{"formula": "RaMn2O3", "sg": "C2/m", "case": "neutral O interstitial, 36-atom cell", "xc": "DFT-PBEsol", "cell spin magnetic moment [μ_B]": 0.000, "highest spin moment of any atom [μ_B]": 3.872}
{"formula": "barium indate", "sg": "#12", "case": "point defect K_Ba, doped with 12.5% potassium", "xc": "r²SCAN+rVV10", "cell spin magnetic moment [μ_B]": 1, "highest spin moment of any atom [μ_B]": 0.602}
{"formula": "cadmium cyanamide", "sg": "#166", "case": "point defect Ti_Cd, 1 out of 16", "xc": "r²SCAN+rVV10", "cell spin magnetic moment [μ_B]": 2, "highest spin moment of any atom [μ_B]": 1.302}
{"formula": "CaIn2Te4", "sg": "#66", "case": "point defect Bi_Te (site 2 of 2), 1 out of 16", "xc": "DFT-r2SCAN", "cell spin magnetic moment [μ_B]": 1, "highest spin moment of any atom [μ_B]": 0.353}
{"formula": "FeSi-type RuSi", "sg": "P213", "case": "W substituting for Ru, 1 in 16", "xc": "DFT-PBEsol", "remark": "doubtful", "cell spin magnetic moment [μ_B]": 0.226, "highest spin moment of any atom [μ_B]": 0.042}
{"formula": "Mn2Cr3FeO8", "sg": "#166", "case": "neutral point defect Fe_Mn, 28-site supercell", "xc": "MS0", "remark": "doubtful: the moment doesn't fit the electron count, so bands are partly filled on this k-mesh", "cell spin magnetic moment [μ_B]": 8.353, "highest spin moment of any atom [μ_B]": 4.365}
{"formula": "barium nitride hydride", "sg": "#164", "case": "point defect C_N, 1 out of 9", "xc": "DFT-PBEsol", "cell spin magnetic moment [μ_B]": 0.998}
{"formula": "LiF2H", "sg": "#166", "case": "point defect O_F, 1 out of 16", "xc": "DFT-HSE06", "cell spin magnetic moment [μ_B]": 1, "highest spin moment of any atom [μ_B]": 0.760}